Simulation summary

Within r²SCAN-D4//ωB97X-D3(BJ), gaseous TaCl(OEt)⁺ (triplet, cation of: chloro(ethoxo)tantalum) (remark: the singlet is spin-contaminated, so the true gap is probably about twice this; a ground state's spin is unsure) is found to have a ΔE_elec(singlet − triplet) of 0.12 eV.

gaseous TaMe (name: methyltantalum) was studied in r²SCAN-D4//ωB97X-D3(BJ) (remark: the singlet is spin-contaminated, so the true gap is probably about twice this), where its ΔE_elec(singlet − triplet) equals 0.03 eV.

Within PBE0-D3(BJ)//ωB97X-D3(BJ), gaseous MoCpBr2⁺ (triplet, cation of: dibromo(cyclopentadienyl)molybdenum) (remark: the singlet is spin-contaminated, so the true gap is probably about twice this) is found to have a ΔE_elec(singlet − triplet) of 0.29 eV.

Within PBE0-D3(BJ)//ωB97X-D3(BJ), gaseous MoOBr⁻ (triplet, anion of: bromooxomolybdenum) (remark: the singlet is spin-contaminated, so the true gap is probably about twice this; a ground state's spin is unsure) is found to have a ΔE_elec(singlet − triplet) of 0.29 eV.

Within r²SCAN-D4//ωB97X-D3(BJ), gaseous Fe(CO)3(SMe2) (name: tricarbonyl(dimethyl sulfide)iron) (remark: a ground state's spin is unsure) is found to have a ΔE_elec(singlet − triplet) of 0.13 eV.

gaseous RuHF2⁺ (triplet, cation of: difluorohydridoruthenium) was studied in r²SCAN-D4//ωB97X-D3(BJ) (remark: the singlet is spin-contaminated, so the true gap is probably about twice this), where its ΔE_elec(singlet − triplet) equals 0.35 eV.

Within r²SCAN-D4//ωB97X-D3(BJ), gaseous TiCl(OMe) (name: chloro(methoxo)titanium) (remark: the singlet is spin-contaminated, so the true gap is probably about twice this) is found to have a ΔE_elec(singlet − triplet) of 0.44 eV.

gaseous V(OH)4⁻ (triplet, anion of: tetrahydroxovanadium) was studied in PBE0-D3(BJ)//ωB97X-D3(BJ) (remark: the singlet is spin-contaminated, so the true gap is probably about twice this), where its ΔE_elec(singlet − triplet) equals 0.52 eV.

Within r²SCAN-D4//ωB97X-D3(BJ), gaseous Ru(O2CH)3⁺ (triplet, cation of: tris(formato)ruthenium) is found to have a ΔE_elec(singlet − triplet) of 0.32 eV.

gaseous Ti(OH)⁻ (triplet, anion of: hydroxotitanium) was studied in r²SCAN-D4//ωB97X-D3(BJ) (remark: the singlet is spin-contaminated, so the true gap is probably about twice this), where its ΔE_elec(singlet − triplet) equals 0.39 eV.

Within PBE0-D3(BJ)//ωB97X-D3(BJ), gaseous Ti(OMe)⁺ (triplet, cation of: methoxotitanium) (remark: the singlet is spin-contaminated, so the true gap is probably about twice this) is found to have a ΔE_elec(singlet − triplet) of 0.42 eV.

Within r²SCAN-D4//ωB97X-D3(BJ), gaseous B(PH3)⁻ (triplet, anion of: (phosphine)boron) (remark: the singlet is spin-contaminated, so the true gap is probably about twice this) is found to have a ΔE_elec(singlet − triplet) of 0.14 eV.

gaseous TiF(NH2) (name: amidofluorotitanium) was studied in r²SCAN-D4//ωB97X-D3(BJ) (remark: the singlet is spin-contaminated, so the true gap is probably about twice this), where its ΔE_elec(singlet − triplet) equals 0.42 eV.

gaseous NiI⁻ (triplet, anion of: nickel monoiodide) was studied in r²SCAN-D4//ωB97X-D3(BJ) (remark: the singlet is spin-contaminated, so the true gap is probably about twice this; a ground state's spin is unsure), where its ΔE_elec(singlet − triplet) equals 0.26 eV.

gaseous Ni(NH2)⁻ (triplet, anion of: amidonickel) was studied in B2GP-PLYP-D3(BJ)//ωB97X-D3(BJ) (remark: the singlet is spin-contaminated, so the true gap is probably about twice this; a ground state's spin is unsure), where its ΔE_elec(singlet − triplet) equals -0.45 eV.

gaseous WOCl3⁻ (triplet, anion of: trichlorooxotungsten) was studied in r²SCAN-D4//ωB97X-D3(BJ) (remark: the singlet is spin-contaminated, so the true gap is probably about twice this), where its ΔE_elec(singlet − triplet) equals 0.19 eV.

gaseous RhF2⁻ (triplet, anion of: rhodium difluoride) was studied in PBE0-D3(BJ)//ωB97X-D3(BJ) (remark: the singlet is spin-contaminated, so the true gap is probably about twice this), where its ΔE_elec(singlet − triplet) equals 0.45 eV.

gaseous RuF3⁺ (triplet, cation of: ruthenium trifluoride) was studied in ωB97M-V//ωB97X-D3(BJ) (remark: the singlet is spin-contaminated, so the true gap is probably about twice this; a ground state's spin is unsure), where its ΔE_elec(singlet − triplet) equals 0.36 eV.

gaseous Rh(O)H (name: hydridooxorhodium) was studied in ωB97M-V//ωB97X-D3(BJ) (remark: the singlet is spin-contaminated, so the true gap is probably about twice this), where its ΔE_elec(singlet − triplet) equals 0.28 eV.

Within ωB97M-V//ωB97X-D3(BJ), gaseous Zn(NMe2)⁺ (triplet, cation of: (dimethylamido)zinc) (remark: the singlet is spin-contaminated, so the true gap is probably about twice this) is found to have a ΔE_elec(singlet − triplet) of 0.12 eV.

gaseous MoO(OEt)⁺ (triplet, cation of: ethoxooxomolybdenum) was studied in r²SCAN-D4//ωB97X-D3(BJ) (remark: the singlet is spin-contaminated, so the true gap is probably about twice this), where its ΔE_elec(singlet − triplet) equals 0.16 eV.

Within B2GP-PLYP-D3(BJ)//ωB97X-D3(BJ), gaseous Nb(SH)3 (name: tris(sulfanyl)niobium) (remark: the singlet is spin-contaminated, so the true gap is probably about twice this; the neutral has a lower form) is found to have a ΔE_elec(singlet − triplet) of 0.28 eV.

gaseous BiCl2⁻ (triplet, anion of: bismuth dichloride) was studied in r²SCAN-D4//ωB97X-D3(BJ), where its ΔE_elec(singlet − triplet) equals 0.37 eV.

Within B2GP-PLYP-D3(BJ)//ωB97X-D3(BJ), gaseous Ni(NMe2)2 (name: bis(dimethylamido)nickel) (remark: the singlet is spin-contaminated, so the true gap may differ much; a ground state's spin is unsure) is found to have a ΔE_elec(singlet − triplet) of 0.26 eV.

Within ωB97M-V//ωB97X-D3(BJ), gaseous ZrCpBr (name: bromo(cyclopentadienyl)zirconium) (remark: the singlet is spin-contaminated, so the true gap is probably about twice this) is found to have a ΔE_elec(singlet − triplet) of 0.10 eV.

Within B2GP-PLYP-D3(BJ)//ωB97X-D3(BJ), gaseous WO(OMe)⁻ (triplet, anion of: methoxooxotungsten) (remark: the singlet is spin-contaminated, so the true gap is probably about twice this; a ground state's spin is unsure) is found to have a ΔE_elec(singlet − triplet) of 0.27 eV.

Within ωB97M-V//ωB97X-D3(BJ), gaseous PdCp(OH) (name: (cyclopentadienyl)(hydroxo)palladium) (remark: a ground state's spin is unsure) is found to have a ΔE_elec(singlet − triplet) of 0.09 eV.

gaseous SnF⁻ (triplet, anion of: tin monofluoride) was studied in r²SCAN-D4//ωB97X-D3(BJ) (remark: the singlet is spin-contaminated, so the true gap is probably about twice this), where its ΔE_elec(singlet − triplet) equals 0.19 eV.

Within PBE0-D3(BJ)//ωB97X-D3(BJ), gaseous SI⁺ (triplet, cation of: sulfur monoiodide) (remark: the singlet is spin-contaminated, so the true gap is probably about twice this) is found to have a ΔE_elec(singlet − triplet) of 0.25 eV.

Within r²SCAN-D4//ωB97X-D3(BJ), gaseous NbF2⁺ (triplet, cation of: niobium difluoride) (remark: the singlet is spin-contaminated, so the true gap is probably about twice this) is found to have a ΔE_elec(singlet − triplet) of 0.09 eV.

gaseous V(NMe2)4⁻ (triplet, anion of: tetrakis(dimethylamido)vanadium) was studied in PBE0-D3(BJ)//ωB97X-D3(BJ) (remark: the singlet is spin-contaminated, so the true gap is probably about twice this), where its ΔE_elec(singlet − triplet) equals 0.42 eV.

Within ωB97M-V//ωB97X-D3(BJ), gaseous IrS⁻ (triplet, anion of: iridium monosulfide) (remark: the singlet is spin-contaminated, so the true gap is probably about twice this) is found to have a ΔE_elec(singlet − triplet) of 0.27 eV.